Task: estimate the DFT (r2SCAN) result for the (021) surface of Cu8In7CrSe8S8 (space group C2).
Answer: surface energy 0.48 J m-2